{"formula": "C diffusion along the coincidence interface of Cu(111) with W(110)", "case": "coincidence lattice with 10:8 surface cells, θ = 5.3°, ε(W) = -0.3%, -2.3%", "xc": "DFT-r2SCAN", "remark": "this method missed its lab check; an idealized interface", "C interstitial migration barrier along [-101] [eV]": 1.33, "C interstitial migration barrier along [1-21] [eV]": 1.26}
{"formula": "antipolar Pbca-ZrO2 with 6.25% of the host cations replaced by aluminum and 6.25% by vanadium", "case": "zero pressure, one Zr28Al2V2O64 SQS", "xc": "r²SCAN+rVV10", "effective number of nearest neighbors of Al": 5.5, "mean bond distance of Al to its bonded neighbours [Å]": 1.964, "effective number of nearest neighbors of Zr": 6.7, "mean bond distance of Zr to its bonded neighbours [Å]": 2.142, "effective number of nearest neighbors of V": 5.1, "mean bond distance of V to its bonded neighbours [Å]": 1.899}
{"formula": "one Li atom adsorbed on 2% biaxially tensile-strained free-standing pristine graphene", "xc": "rev-vdW-DF2 on r²SCAN+rVV10 geometries", "remark": "not checked against measurements", "penetration barrier through the sheet from the landing site [eV]": 6.62}
{"formula": "Ru in place of Al at the coincident-lattice interface between the Al-terminated (001) face of θ-CuAl2 and the Ta-terminated (0001) face of WC-type TaN", "case": "A = 1.08 nm² per solute, coincidence lattice of 3:15 surface meshes, azimuthal rotation 15°, TaN strained by 0.1% and -3.7%", "xc": "RPBE", "remark": "the same calculation in r2SCAN missed its lab check; an idealized interface, with no sites tried inside the TaN; the conductor would break within itself first; the fracture surfaces are metastable", "Δ(2γ_int) per solute atom in the Rice-Wang model, solute on the CuAl2 fracture surface (negative = embrittling) [eV]": -1.02}
{"formula": "SiO2 (amorphous, OH coverage 4.1 nm⁻²)", "case": "reaction O-H* + SiH3Cl → O-SiH3* + HCl (first ligand exchange), 1.45 nm² supercell", "xc": "HSE06-D3(BJ)//r²SCAN+rVV10", "remark": "one patch of a glass that a learned potential made", "lowest unoccupied energy level of the product slab with respect to vacuum, without any gaseous by-product [eV]": -1.44}
{"formula": "Si(110) covered with hydrogen except at the reacting site", "case": "band of the wag of SiH2 bonded to Cl and Ge (one mode per cell) at the reacting site after the step SiH2Cl2(g) → SiH2Cl* + Cl* (at two bonded surface atoms (bare Si and bare Ge)), cell area 1.3 nm²", "xc": "DFT-PBEsol", "remark": "the product may have lower forms", "harmonic normal-mode frequency [cm^-1]": 755}
{"formula": "InSb (F-43m) with Be on 1.56% of the In sites (2.3×10²⁰ cm⁻³)", "case": "periodic array of neutral dopants, at the undoped r2SCAN+rVV10 lattice, no spin-orbit coupling", "xc": "TASK on r²SCAN geometries", "remark": "the same calculation in HSE06 missed its lab check", "calculated bandgap shift of the undoped host with the same number of holes and a uniform compensating background [eV]": 0.002, "blue shift of the absorption edge of the undoped host at the same hole concentration in jellium [eV]": 0.272, "hole effective mass from the plasma frequency (undoped host in jellium, same p) [m0]": 0.353, "unscreened plasma energy of the undoped host at the same hole concentration with a jellium background [eV]": 0.938}
{"formula": "HfO2 (amorphous, 6.7 surface OH per nm²)", "case": "Cl atom (bonded to Ge; accepting an H bond from O; one of 3 alike) of intact adsorbed GeCl4, 0.84 nm⁻² coverage", "xc": "r²SCAN+rVV10", "remark": "one small patch, and a learned potential made the glass; at best metastable, as a reacted form is lower", "d_Cl-Ge [Å]": 2.28, "accepted H-bond length (H···acceptor, O donor) [Å]": 2.21, "vertical distance above the highest heavy atom of the adsorbate-free surface [Å]": 0.4}
{"formula": "wurtzite AlN", "sg": "P63mc", "case": "Ti on Al's site, charge -1, spin 1, about C3v symmetry, nucleus: N with 3 Al at 1.83 to 1.85 Å and 1 Ti at 2.07 Å, 2.07 Å from the atom with the most spin, mean of 3 alike", "xc": "DFT-HSE06", "integrated p spin density inside the atomic PAW sphere [electrons]": 0.002}
{"formula": "indium zinc oxide (amorphous, 1 In per 3 Zn)", "case": "O atom (bonded to 4 In; 3.05 Å from the defect) at an O vacancy (charge 0; the missing O was bonded to 2 In and 2 Zn; nearest metals Zn at 1.8 Å, In at 2.2 Å, In at 2.2 Å, Zn at 2.4 Å and Zn at 3.1 Å)", "xc": "HSE06 on r²SCAN geometries", "remark": "such values missed their lab check; a learned potential made the glass; it may ionize in a larger cell", "¹⁷O quadrupole coupling C_Q (eQV_zz/h) [MHz]": 2.22}
{"formula": "O_i near the a-HfO2/a-Al2O3 interface", "case": "1.7 Å from interface 1 in a-Al2O3, coordinated by 2 Al and 1 Hf in the +2 charge state and by 3 Al in the -2 charge state", "xc": "DFT-HSE06", "remark": "one site in one model; includes a wider rearrangement of the stack; its depth differs with its charge; this method missed its lab check; includes rebonding", "configuration-coordinate difference ΔQ between the 0 and -2 charge states [amu^½ Å]": 25.0}
{"formula": "gaseous (SiMeCl2)2", "case": "name: 1,1,2,2-tetrachloro-1,2-dimethyldisilane", "xc": "G0W0@ωB97X-D3(BJ)//ωB97X-D3(BJ)", "BE of occupied level 7 (levels counted from the highest, degeneracies grouped) [eV]": 13.9, "BE of occupied level 8 (levels counted from the highest, degeneracies grouped) [eV]": 15.0, "BE of occupied level 9 (levels counted from the highest, degeneracies grouped) [eV]": 15.2, "BE of occupied level 10 (levels counted from the highest, degeneracies grouped) [eV]": 16.6, "BE of occupied level 11 (levels counted from the highest, degeneracies grouped) [eV]": 18.0}